DFT results

## the reaction CCHCHCHC* → CHCHCHC* + C* on Pt(111)
harmonic transition-state theory on RPBE//rev-vdW-DF2 results
remark: the barrier may be too low, as DFT didn't follow the whole path
base-10 logarithm of the forward reaction rate constant in s⁻¹ at 200 °C: -7.1
base-10 logarithm of the forward reaction rate constant in s⁻¹ at 300 °C: -3.7
base-10 logarithm of the forward reaction rate constant in s⁻¹ at 400 °C: -1.3
lg(k_rev/s⁻¹) at 300 °C, site-normalised, unit coverages: 3.5

## reaction SiH3CH3* → CH3* + SiH3* on Si-terminated tetragonal WSi2(112) precovered with 4.8 CH3 per nm², 1.24 nm² cell
harmonic transition-state theory on optB88-vdW//rev-vdW-DF2 results
remark: the same calculation in rev-vdW-DF2 missed its lab check on clean surfaces' barriers; the surface itself rearranges; the layer rearranges into a higher form than its reference, and a lower one may exist; DFT didn't follow the whole path; further bonds break past the saddle
base-10 logarithm of the forward reaction rate constant in s⁻¹ at 200 °C: -9.6
base-10 logarithm of the forward reaction rate constant in s⁻¹ at 300 °C: -6.1
base-10 logarithm of the forward reaction rate constant in s⁻¹ at 400 °C: -3.6
lg(k_rev/s⁻¹) at 300 °C, site-normalised, unit coverages: 3.6
log10 γ (reaction probability per gas-phase collision with the surface, no blocking by the layer, 300 °C): -18.7

## H elimination from adsorbed cyclo[CH(SiH)CHCHCHCH] to cyclo[CH(Si)CHCHCHCH]* and H* on the tetragonal MoSi2(110) surface terminated by both Mo and Si
harmonic transition-state theory on r²SCAN+rVV10//rev-vdW-DF2 results
remark: the same calculation in rev-vdW-DF2 missed its lab check on barriers
base-10 logarithm of the forward reaction rate constant in s⁻¹ at 200 °C: 7.3
base-10 logarithm of the forward reaction rate constant in s⁻¹ at 300 °C: 8.5
base-10 logarithm of the forward reaction rate constant in s⁻¹ at 400 °C: 9.4
lg(k_rev/s⁻¹) at 300 °C, site-normalised, unit coverages: 10.0

## elementary step AlBrI3* → AlBrI2* + I* on D0₂₃-type ZrAl3(110) with Al termination
harmonic transition-state theory on RPBE//rev-vdW-DF2 results
remark: no saddle, as the path falls straight to the products
base-10 logarithm of the forward reaction rate constant in s⁻¹ at 200 °C: 8.7
base-10 logarithm of the forward reaction rate constant in s⁻¹ at 300 °C: 9.5
base-10 logarithm of the forward reaction rate constant in s⁻¹ at 400 °C: 10.0
lg(k_rev/s⁻¹) at 300 °C, site-normalised, unit coverages: -1.0

## I elimination from adsorbed cyclo[C(CH2CH3)(SiI)CHCHCHCH] to cyclo[C(CH2CH3)(Si)CHCHCHCH]* and I* on the NiSi(010) surface terminated by both Ni and Si (axes b < a < c)
harmonic transition-state theory on RPBE//rev-vdW-DF2 results
remark: the saddle has no imaginary mode on a rigid slab
base-10 logarithm of the forward reaction rate constant in s⁻¹ at 200 °C: 12.1
base-10 logarithm of the forward reaction rate constant in s⁻¹ at 300 °C: 12.1
base-10 logarithm of the forward reaction rate constant in s⁻¹ at 400 °C: 12.1
lg(k_rev/s⁻¹) at 300 °C, site-normalised, unit coverages: 11.4

## the reaction cyclo[CH(O)CHCHCHCHCH]* + O* → cyclo[CCHCHCH(O)CHCH]* + OH* on Ir(100)
harmonic transition-state theory on optB88-vdW//rev-vdW-DF2 results
remark: the same calculation in rev-vdW-DF2 missed its lab check on barriers; the barrier may be too low, as DFT didn't follow the whole path; a lower minimum lies just before the saddle
base-10 logarithm of the per-site forward rate constant in s⁻¹ at 200 °C and unit coverages: 0.1
base-10 logarithm of the per-site forward rate constant in s⁻¹ at 300 °C and unit coverages: 2.3
base-10 logarithm of the per-site forward rate constant in s⁻¹ at 400 °C and unit coverages: 3.9

## surface step [AlH(Me-amd)]_ads → [AlH]_ads + [Me-amd]_ads on the Co(0001) facet, Me-amd: N,N'-dimethylacetamidinate
harmonic transition-state theory on RPBE//rev-vdW-DF2 results
base-10 logarithm of the forward reaction rate constant in s⁻¹ at 200 °C: -12.1
base-10 logarithm of the forward reaction rate constant in s⁻¹ at 300 °C: -8.3
base-10 logarithm of the forward reaction rate constant in s⁻¹ at 400 °C: -5.6
lg(k_rev/s⁻¹) at 300 °C, site-normalised, unit coverages: 6.6

## the reaction cod* + O* → cyclo[CCH2CH2CHCHCH2CH2CH]* + OH* on Rh(100), cod: 1,5-cyclooctadiene
harmonic transition-state theory on optB88-vdW//rev-vdW-DF2 results
remark: the same calculation in rev-vdW-DF2 missed its lab check on barriers
base-10 logarithm of the per-site forward rate constant in s⁻¹ at 200 °C and unit coverages: 3.8
base-10 logarithm of the per-site forward rate constant in s⁻¹ at 300 °C and unit coverages: 5.3
base-10 logarithm of the per-site forward rate constant in s⁻¹ at 400 °C and unit coverages: 6.4
lg(k_rev/s⁻¹) at 300 °C, site-normalised, unit coverages: 3.1

## conversion of Al(CH3CH(CH2)CH3)F2(ad) to Al(CH3CH(CH2)CH3)F(ad) + F(ad) on the mixed Al/Ru termination of RuAl(110)
harmonic transition-state theory on RPBE//rev-vdW-DF2 results
base-10 logarithm of the forward reaction rate constant in s⁻¹ at 200 °C: 6.4
base-10 logarithm of the forward reaction rate constant in s⁻¹ at 300 °C: 7.6
base-10 logarithm of the forward reaction rate constant in s⁻¹ at 400 °C: 8.5
log10 of the reaction probability per gas-surface collision at 300 °C: -4.7

## bond scission in cyclo[CH(SiCl)CHCHCHCH]* giving (Cp)* and SiCl* on the Si-terminated (210) facet of HfSi (cell edges b < c < a)
harmonic transition-state theory on r²SCAN+rVV10//rev-vdW-DF2 results
remark: the same calculation in rev-vdW-DF2 missed its lab check on barriers; the saddle has no imaginary mode on a rigid slab
base-10 logarithm of the forward reaction rate constant in s⁻¹ at 200 °C: 5.2
base-10 logarithm of the forward reaction rate constant in s⁻¹ at 300 °C: 6.4
base-10 logarithm of the forward reaction rate constant in s⁻¹ at 400 °C: 7.3
lg(k_rev/s⁻¹) at 300 °C, site-normalised, unit coverages: 5.4

## HfHNF* → HfNF* + H* on Hf/N-terminated HfN(100)
harmonic transition-state theory on rev-vdW-DF2 results
remark: this method missed its lab check on barriers
base-10 logarithm of the forward reaction rate constant in s⁻¹ at 200 °C: 2.8
base-10 logarithm of the forward reaction rate constant in s⁻¹ at 300 °C: 4.7
base-10 logarithm of the forward reaction rate constant in s⁻¹ at 400 °C: 6.1
lg(k_rev/s⁻¹) at 300 °C, site-normalised, unit coverages: 9.3

## reaction Cu(hfac)(cod)* → Cu(cod)* + hfac* on Al-terminated θ-CuAl2(001) precovered with 13.7 H per nm², 1.83 nm² cell, cod: 1,5-cyclooctadiene, hfac: hexafluoroacetylacetonate
harmonic transition-state theory on optB88-vdW//rev-vdW-DF2 results
remark: the same calculation in rev-vdW-DF2 missed its lab check on clean surfaces' barriers; the surface itself rearranges; the layer rearranges into a higher form than its reference, and a lower one may exist; an adsorbed state may be short-lived; it may split as it lands; the barrier may be too high, as the path starts above the reactants' lowest state; the saddle has no imaginary mode on a rigid slab; may include a further rebuilding of the surface; may be too fast, as any rise to the separated fragments isn't counted
base-10 logarithm of the forward reaction rate constant in s⁻¹ at 200 °C: 5.6
base-10 logarithm of the forward reaction rate constant in s⁻¹ at 300 °C: 6.8
base-10 logarithm of the forward reaction rate constant in s⁻¹ at 400 °C: 7.6

## CH2CH(CH2)NH(a) → CH2CH(CH2)N(a) + H(a) on the Al-terminated (100) face of NiAl
harmonic transition-state theory on optB88-vdW//rev-vdW-DF2 results
remark: the same calculation in rev-vdW-DF2 missed its lab check on barriers
base-10 logarithm of the forward reaction rate constant in s⁻¹ at 200 °C: -2.7
base-10 logarithm of the forward reaction rate constant in s⁻¹ at 300 °C: 0.1
base-10 logarithm of the forward reaction rate constant in s⁻¹ at 400 °C: 2.2
lg(k_rev/s⁻¹) at 300 °C, site-normalised, unit coverages: 0.3

## CH3OH* → CH3O* + H* on Mo(321) precovered with 6.3 I/nm², 1.11 nm² cell
harmonic transition-state theory on RPBE//rev-vdW-DF2 results
remark: the layer rearranges into a higher form than its reference, and a lower one may exist
base-10 logarithm of the forward reaction rate constant in s⁻¹ at 200 °C: 5.2
base-10 logarithm of the forward reaction rate constant in s⁻¹ at 300 °C: 6.4
base-10 logarithm of the forward reaction rate constant in s⁻¹ at 400 °C: 7.3
lg(k_rev/s⁻¹) at 300 °C, site-normalised, unit coverages: -2.2

## SiH2I2* → SiHI2* + H* on I-precovered, Si-terminated TaSi2(10-12) (6.5 I/nm²), 1.53 nm² cell
harmonic transition-state theory on rev-vdW-DF2 results
remark: this method missed its lab check on clean surfaces' barriers; the surface itself rearranges; an adsorbed state may be short-lived; it may split as it lands; the barrier may be far too high, as the path may not begin at the reactant's lowest pose; the search may have missed a lower arrangement of the layer; a lower path, on which other bonds change too, may exist
base-10 logarithm of the forward reaction rate constant in s⁻¹ at 200 °C: -10.9
base-10 logarithm of the forward reaction rate constant in s⁻¹ at 300 °C: -6.8
base-10 logarithm of the forward reaction rate constant in s⁻¹ at 400 °C: -3.9

## reaction Mo(N(CH3)2)2* → Mo(CH3NCH2)(N(CH3)2)* + H* on Si-terminated Mo5Si3(110)
harmonic transition-state theory on optB88-vdW//rev-vdW-DF2 results
remark: the same calculation in rev-vdW-DF2 missed its lab check on barriers
base-10 logarithm of the forward reaction rate constant in s⁻¹ at 200 °C: 7.3
base-10 logarithm of the forward reaction rate constant in s⁻¹ at 300 °C: 8.3
base-10 logarithm of the forward reaction rate constant in s⁻¹ at 400 °C: 9.0
lg(k_rev/s⁻¹) at 300 °C, site-normalised, unit coverages: 3.1